Computed values

With r²SCAN, we obtain for MgZr$_4$N$_5$ (No. 87) a resistivity at 300 K of a square wire 8 nm wide in r2SCAN, with any correction for spin-orbit coupling of 18.4 μΩ cm, a Drude lifetime of the electrons at 300 K in r2SCAN, with any correction for spin-orbit coupling of 7.6 fs, a phonon-limited resistivity at 77 K by Ziman's formula in r2SCAN, with any correction for spin-orbit coupling of 1.46 μΩ cm, a plasma energy in r2SCAN, with any correction for spin-orbit coupling of 5.86 eV, a rise of the phonon-limited resistivity with temperature at 300 K of 0.446 % per K and a ratio of the highest to the lowest resistivity by direction in r2SCAN, with any correction for spin-orbit coupling of 1.97.

With r²SCAN, we obtain for Sc$_4$TiN$_5$ (No. 12) (spin-orbit: if heavy) a resistivity at 300 K of a square wire 8 nm wide in r2SCAN, with any correction for spin-orbit coupling of 38.8 μΩ cm.

Calculations on Sc$_4$Se$_3$S$_2$ (No. 12) with r²SCAN yield a resistivity at 300 K of a square wire 8 nm wide in r2SCAN, with any correction for spin-orbit coupling of 71.1 μΩ cm, a Drude lifetime of the electrons at 300 K in r2SCAN, with any correction for spin-orbit coupling of 9.3 fs, a phonon-limited resistivity at 77 K by Ziman's formula in r2SCAN, with any correction for spin-orbit coupling of 7.16 μΩ cm, a plasma energy in r2SCAN, with any correction for spin-orbit coupling of 3.17 eV, a rise of the phonon-limited resistivity with temperature at 300 K of 0.371 % per K and a ratio of the highest to the lowest resistivity by direction in r2SCAN, with any correction for spin-orbit coupling of 1.32.

Calculations on Zr$_3$RhN (No. 63) with r²SCAN yield a resistivity at 300 K of a square wire 8 nm wide in r2SCAN, with any correction for spin-orbit coupling of 43.3 μΩ cm, a Drude lifetime of the electrons at 300 K of 11.07 fs, a phonon-limited resistivity at 77 K by Ziman's formula in r2SCAN, with any correction for spin-orbit coupling of 6.59 μΩ cm, a plasma energy in r2SCAN of 3.16 eV, a rise of the phonon-limited resistivity with temperature at 300 K in r2SCAN, with any correction for spin-orbit coupling of 0.374 % per K and a ratio of the highest to the lowest resistivity by direction in r2SCAN, with any correction for spin-orbit coupling of 1.91.